First-principles data

Within r2SCAN meta-GGA, GeO₄Zr [P4/nbm] (+1% biaxial strain in the (001) plane) is found to have a strain energy per atom of 2.854 meV/atom and a direction-averaged in-plane stress σ_ip (positive for tension) of 4.367 GPa.
SO3 [P21/c] (+6.75% shear strain between [001] and [010]) was studied in PET-OMat-S+D3(BJ) (machine-learned potential), where its strain energy per atom equals 1.392 meV/atom and its τ equals 0.397 GPa.
Within SevenNet-l3i5 (machine-learned potential), Pt₄Rh₅ [I4/mmm] (-0.75% uniaxial strain along [110]) is found to have a strain energy per atom of 0.342 meV/atom and a uniaxial stress (tension positive) of -0.967 GPa.
Within DFT (PBEsol), Al₃InP₃Sb [Pmm2] (+2% uniaxial strain along [001], other dimensions held) is found to have a strain energy per atom of 2.994 meV/atom and a uniaxial stress (tension positive) of 2.027 GPa.
HgSSeZn [R3m] (-1.5% biaxial strain in the (0001) plane) was studied in DFT (PBEsol), where its strain energy per atom equals 3.321 meV/atom and its direction-averaged in-plane stress σ_ip (positive for tension) equals -1.422 GPa.
Within PET-MAD-S 1.6 (machine-learned potential), BaO₆SrZr₂ [Imm2] (+2% uniaxial strain along [100], other dimensions held) is found to have a strain energy per atom of 4.686 meV/atom and a uniaxial stress (tension positive) of 5.133 GPa.
Within PET-OMat-S+D3(BJ) (machine-learned potential), BeTe₂Zn [P4̄m2] (+0.75% biaxial strain in the (001) plane) is found to have a strain energy per atom of 0.697 meV/atom and a direction-averaged in-plane stress σ_ip (positive for tension) of 0.577 GPa.
In₂O₇Si₂ [C2/m] (-3% biaxial strain in the (010) plane) was studied in MACE-MPA-0 (machine-learned potential), where its strain energy per atom equals 16.56 meV/atom and its direction-averaged in-plane stress σ_ip (positive for tension) equals -7.173 GPa.
Within DFT (PBEsol), HfPbS₃ [R3̄] (+2.25% shear strain between [11-20] and [0001]) is found to have a strain energy per atom of 0.757 meV/atom and a τ of 0.443 GPa.
Within DFT (PBEsol), InO₄W [P3̄m1] (-1% biaxial strain in the (10-10) plane) is found to have a strain energy per atom of 0.883 meV/atom and a direction-averaged in-plane stress σ_ip (positive for tension) of -0.604 GPa.
Within DFT-LDA, HfSSe [P6₃mc] (-0.75% uniaxial strain along [1-100]) is found to have a strain energy per atom of 0.595 meV/atom and a uniaxial stress (tension positive) of -0.989 GPa.
Within mBEEF, AlIn₄P₄Sb [R3m] (-1% uniaxial strain along [0001]) is found to have a strain energy per atom of 1.478 meV/atom and a uniaxial stress (tension positive) of -0.979 GPa.
Within PET-MAD-S 1.6 (machine-learned potential), Y6As2SbBi3 [C2/m] (-1.5% uniaxial strain along [100]) is found to have a strain energy per atom of 2.415 meV/atom and a uniaxial stress (tension positive) of -1.807 GPa.
Within r2SCAN meta-GGA, hexagonal-diamond Ge [P6₃/mmc] (+4.5% biaxial strain in the (11-20) plane) is found to have a strain energy per atom of 44.39 meV/atom and a direction-averaged in-plane stress σ_ip (positive for tension) of 6.589 GPa.
Bi₂SnZn [Pmmn] (+1% uniaxial strain along [001]) was studied in MACE-MPA-0 (machine-learned potential), where its strain energy per atom equals 0.216 meV/atom and its uniaxial stress (tension positive) equals 0.253 GPa.
Within DFT-LDA, Ge2SeTe [Cm] (+3% biaxial strain in the (001) plane, other dimensions held) is found to have a strain energy per atom of 13.30 meV/atom and a direction-averaged in-plane stress σ_ip (positive for tension) of 2.939 GPa.